DFT results

DFT (r2SCAN) run on N on O's site in amorphous InGaZnO4 of low density (5.24 g/cm³), at an O site originally bonded to Ga at 1.91 Å, Zn at 1.95 Å, In at 2.17 Å (remark: a learned potential made the glass; not checked against measurements, and a related check on crystals missed; one site in one model) finished: reaction energy of filling the O vacancy (negative if favourable) (from ½N2, charge 0 when empty and -1 when filled, Fermi level at the conduction band minimum) = -0.32 eV, reaction energy of filling the O vacancy (negative if favourable) (from ½N2, charge +2 when empty and -1 when filled, Fermi level at the conduction band minimum) = -0.85 eV